Simulation summary

According to PBEsol, a neutral La vacancy defect (7-fold site) in La3Zn2Sn2 in Immm, no. 71 (supercell of 35 atoms) has a density of states within about 0.4 eV of the Fermi level of 0.852 states/eV per atom.

At the HSEsol level, Ti6In2N in P4/mmm, no. 123 shows a density of states within about 0.4 eV of the Fermi level of 0.785 states/eV per atom.

According to r2SCAN+SOC, a substitutional Au impurity at the Ni site in Sc2RuNi in P4/mmm, no. 123 (1/8 substitution) has a density of states within about 0.4 eV of the Fermi level of 0.417 states/eV per atom.

According to PBEsol, Sr2CoCuP2 in P-6m2, no. 187 has a density of states within about 0.4 eV of the Fermi level of 0.592 states/eV per atom, a spin polarisation near the Fermi level of -22.28 % and a largest spin moment on one atom of 0.679 μB.

At the OFR2 level, TiNb3B4 in Pmm2 shows a density of states within about 0.4 eV of the Fermi level of 0.290 states/eV per atom.

According to r2SCAN, Ga substituting for Al in Y2Co3AlGe4 in P-4m2 (1 in 4) (remark: doubtful: the cells may be in different spin or electronic states, so their differences needn't come from the stated change) has a density of states within about 0.4 eV of the Fermi level of 0.485 states/eV per atom, a spin polarisation near the Fermi level of -10.96 %, a net spin moment of the cell of 4.938 μB and a largest spin moment on one atom of 1.513 μB.

According to PBEsol, a neutral La vacancy defect (13-fold site) in La2RhPtZn4 in Amm2, no. 38 (supercell of 32 atoms) (remark: doubtful: it relaxed to a cell whose proportions differ from the given one's by over 8%) has a density of states within about 0.4 eV of the Fermi level of 0.518 states/eV per atom.

According to PBEsol, a substitutional B impurity at the N site in Sr3MnN3 in P63/m, no. 176 (1/12 substitution) has a density of states within about 0.4 eV of the Fermi level of 0.443 states/eV per atom, a spin polarisation near the Fermi level of 47.65 %, a net spin moment of the cell of 3.357 μB and a largest spin moment on one atom of 0.866 μB.

At the TM level, Ru3RhAl4 in P4/mmm, no. 123 (remark: doubtful) shows a density of states within about 0.4 eV of the Fermi level of 0.575 states/eV per atom.

According to WC, a substitutional N impurity at the P site in B8 AlP (1/24 substitution) (remark: doubtful) has a density of states within about 0.4 eV of the Fermi level of 0.198 states/eV per atom.

According to r2SCAN+SOC, neutral Ga on the Ir site (9-fold site) in Y4Ir4Ga in C2/m, no. 12 (supercell of 27 atoms) has a density of states within about 0.4 eV of the Fermi level of 0.607 states/eV per atom.

According to PBEsol, a substitutional Zn impurity at the In site (site 2 of 3) in Hf6In5Sb in Cmmm, no. 65 (1/15 substitution) has a density of states within about 0.4 eV of the Fermi level of 0.634 states/eV per atom.

At the PBEsol level, MgAg8Sn2 in P-1, no. 2 shows a density of states within about 0.4 eV of the Fermi level of 0.283 states/eV per atom.

At the PBEsol level, Zn substituting for Ti in L12 TiCo3 in Pm-3m (1 in 8) shows a density of states within about 0.4 eV of the Fermi level of 1.238 states/eV per atom, a spin polarisation near the Fermi level of -52.88 %, a net spin moment of the cell of 23.16 μB and a largest spin moment on one atom of 1.189 μB.

According to LDA, a substitutional Cl impurity at the N site in Mg3AuN in Pm-3m, no. 221 (1/8 substitution) (remark: doubtful) has a density of states within about 0.4 eV of the Fermi level of 0.311 states/eV per atom.

At the r2SCAN level, La2Ir4CuSi3 in P-4m2, no. 115 shows a density of states within about 0.4 eV of the Fermi level of 0.483 states/eV per atom.

According to LAK, a substitutional Pb impurity at the Ti site in C15 TiCo2 in Fd-3m, no. 227 (1/8 substitution) has a density of states within about 0.4 eV of the Fermi level of 1.323 states/eV per atom.

According to r2SCAN, Zn12In in C2/m, no. 12 has a density of states within about 0.4 eV of the Fermi level of 0.316 states/eV per atom.

According to PBEsol, Sc3AsSe2 in C2/m, no. 12 has a density of states within about 0.4 eV of the Fermi level of 0.476 states/eV per atom, a shear modulus (Hill average) of 51.79 GPa, a Young's modulus (Hill average) of 130.3 GPa, a Poisson's ratio (Hill average) of 0.258, a longitudinal speed of sound in a polycrystal of 5.550 km/s and a transverse speed of sound in a polycrystal of 3.168 km/s.

At the HISS level, a substitutional Pb impurity at the Bi site in Sc4BiTe3 in I4/mmm, no. 139 (1/4 substitution) shows a density of states within about 0.4 eV of the Fermi level of 0.489 states/eV per atom.

At the LDA level, a neutral Te vacancy defect (site 2 of 3) in Sb3AsTe3 in C2/m, no. 12 (supercell of 42 atoms) shows a density of states within about 0.4 eV of the Fermi level of 0.266 states/eV per atom.

According to HSE06, ScS in P63/mmc, no. 194 has a density of states within about 0.4 eV of the Fermi level of 0.414 states/eV per atom.

At the r2SCAN level, a neutral Pt-on-Zr antisite in ZrPt5As in P4/mmm (28-atom cell) shows a density of states within about 0.4 eV of the Fermi level of 0.411 states/eV per atom.

According to vdW-DF3-opt1, a substitutional Mo impurity at the Ta site in Ta2GaC MAX phase in P63/mmc, no. 194 (1/16 substitution) has a density of states within about 0.4 eV of the Fermi level of 0.376 states/eV per atom.